Simulation summary

Within GGA-PBEsol, LiLaCoAl2 in P4/mmm, no. 123 is found to have an elastic constant C33 of 137.9 GPa, an elastic constant C44 of 35.37 GPa, a Poisson's ratio (Hill average) of 0.232, a longitudinal speed of sound in a polycrystal of 5.483 km/s, a transverse speed of sound in a polycrystal of 3.239 km/s and an elastic Debye temperature of 401.3 K.
Zr3In in P63/mmc, no. 194 was studied in HSE03, where its elastic constant C33 equals 200.3 GPa, its elastic constant C44 equals 47.30 GPa, its Poisson's ratio (Hill average) equals 0.295, its longitudinal speed of sound in a polycrystal equals 4.787 km/s, its transverse speed of sound in a polycrystal equals 2.581 km/s and its elastic Debye temperature equals 304.1 K.
Ga2AlNAs2 in P3m1, no. 156 was studied in HSE, where its elastic constant C33 equals 201.3 GPa, its elastic constant C44 equals 41.38 GPa, its Poisson's ratio (Hill average) equals 0.321, its Vickers hardness (empirical estimate) equals 5.412 GPa, its longitudinal speed of sound in a polycrystal equals 5.295 km/s and its transverse speed of sound in a polycrystal equals 2.720 km/s.
ScZr4TiSi4 in P4/m, no. 83 was studied in GGA-PBEsol, where its elastic constant C33 equals 200.4 GPa, its elastic constant C44 equals 117.9 GPa, its Poisson's ratio (Hill average) equals 0.230, its longitudinal speed of sound in a polycrystal equals 6.934 km/s, its transverse speed of sound in a polycrystal equals 4.106 km/s and its elastic Debye temperature equals 519.0 K.
Within HSE12s, YAgS2 in P-421m, no. 113 is found to have an elastic constant C33 of 101.4 GPa, an elastic constant C44 of 32.46 GPa, a Poisson's ratio (Hill average) of 0.294, a longitudinal speed of sound in a polycrystal of 4.802 km/s, a transverse speed of sound in a polycrystal of 2.592 km/s and an elastic Debye temperature of 307.6 K.
ZrRuNiSi2 in I-4m2, no. 119 was studied in GGA-PBEsol, where its elastic constant C33 equals 340.0 GPa, its elastic constant C44 equals 97.41 GPa, its Drude plasma energy (mean over directions) equals 4.581 eV, its Drude plasma energy (in the basal plane) equals 3.956 eV, its Drude plasma energy (along c) equals 5.627 eV and its resistivity times mean free path, ρλ (mean over directions) equals 12.29 10⁻¹⁶ Ω m².
Within GGA-PBEsol, ZrTiSi in P-62m is found to have an elastic constant C33 of 201.1 GPa, an elastic constant C44 of 108.8 GPa, a Poisson's ratio (Hill average) of 0.249, a longitudinal speed of sound in a polycrystal of 7.001 km/s, a transverse speed of sound in a polycrystal of 4.047 km/s and an elastic Debye temperature of 518.5 K.
ZnNi2AuN in P4/mmm, no. 123 was studied in GGA-PBEsol, where its elastic constant C33 equals 229.9 GPa, its elastic constant C44 equals 39.82 GPa, its Drude plasma energy (mean over directions) equals 3.331 eV, its Drude plasma energy (in the basal plane) equals 3.189 eV, its Drude plasma energy (along c) equals 3.599 eV and its resistivity times mean free path, ρλ (mean over directions) equals 13.43 10⁻¹⁶ Ω m².
Within HSE, NbW3 in P42/mmc, no. 131 is found to have an elastic constant C33 of 526.9 GPa, an elastic constant C44 of 65.58 GPa, a Poisson's ratio (Hill average) of 0.340, a longitudinal speed of sound in a polycrystal of 5.128 km/s, a transverse speed of sound in a polycrystal of 2.526 km/s and an elastic Debye temperature of 332.0 K.
Within GGA-PBEsol, SrSn2 in I41/amd, no. 141 is found to have an elastic constant C33 of 77.72 GPa, an elastic constant C44 of 5.98 GPa, a Drude plasma energy (mean over directions) of 3.970 eV, a Drude plasma energy (in the basal plane) of 3.747 eV, a Drude plasma energy (along c) of 4.383 eV and a resistivity times mean free path, ρλ (mean over directions) of 21.44 10⁻¹⁶ Ω m².
Within GGA-PBEsol, GaAl6BN8 in P-4m2, no. 115 is found to have an elastic constant C33 of 304.4 GPa, an elastic constant C44 of 184.9 GPa, a Poisson's ratio (Hill average) of 0.248, a Vickers hardness (empirical estimate) of 19.46 GPa, a longitudinal speed of sound in a polycrystal of 10.20 km/s and a transverse speed of sound in a polycrystal of 5.901 km/s.
Within rVV10, Pt3S2Se4 in P-3m1, no. 164 is found to have an elastic constant C33 of 35.42 GPa, an elastic constant C44 of 27.14 GPa and a Poisson's ratio (Hill average) of 0.246.
Within GGA-PBEsol, Cd3WN4 in I-42m, no. 121 is found to have an elastic constant C33 of 164.5 GPa, an elastic constant C44 of 46.69 GPa, a Poisson's ratio (Hill average) of 0.368, a longitudinal speed of sound in a polycrystal of 4.788 km/s, a transverse speed of sound in a polycrystal of 2.191 km/s and an elastic Debye temperature of 297.9 K.
Within GGA-PBEsol, Ag3SbTe4 in I-42m is found to have an elastic constant C33 of 54.84 GPa, an elastic constant C44 of 16.53 GPa, a Poisson's ratio (Hill average) of 0.388, a longitudinal speed of sound in a polycrystal of 3.173 km/s, a transverse speed of sound in a polycrystal of 1.358 km/s and an elastic Debye temperature of 144.0 K.
magnesium boron nitride in P4/mmm, no. 123 was studied in vdW-DF-cx, where its elastic constant C33 equals 269.7 GPa, its elastic constant C44 equals 20.87 GPa and its Poisson's ratio (Hill average) equals 0.310.
SrAgO2 in P4/mmm, no. 123 was studied in HSE, where its elastic constant C33 equals 140.9 GPa, its elastic constant C44 equals 24.68 GPa, its Poisson's ratio (Hill average) equals 0.286, its longitudinal speed of sound in a polycrystal equals 5.173 km/s, its transverse speed of sound in a polycrystal equals 2.831 km/s and its elastic Debye temperature equals 382.2 K.